## NaNdSe2 in R-3m
r2SCAN results
remark: doubtful: the cell isn't fully relaxed
ΔH$_f$: -1.98 eV/atom

## hexagonal PdGaO$_2$ in P6$_3$/mmc
PBEsol results
ΔH$_f$: -1.32 eV/atom

## Ga2ScAl3N4P2 in Cm
r2SCAN results
ΔH$_f$: -0.84 eV/atom

## Ni2Al2Se5 in P-3m1, sheet, 1 layer
rVV10 results
remark: not the ground state; doubtful
ΔH$_f$: -0.47 eV/atom

## Bi2Te3SeCl8 in P1
PET-OMat-S (machine-learned potential) results
remark: doubtful: it includes the strain energy of another functional's geometry
ΔH$_f$: -0.81 eV/atom

## tetragonal CaIrSn in P4/nmm
r2SCAN results
ΔH$_f$: -0.62 eV/atom

## tetragonal Ba$_2$SrZn in P4mm
vdW-DF2 results
remark: doubtful: it includes the strain energy of another functional's geometry
ΔH$_f$: -0.18 eV/atom

## BaCa2RuFe2O9 in P3m1
PBEsol results
ΔH$_f$: -1.96 eV/atom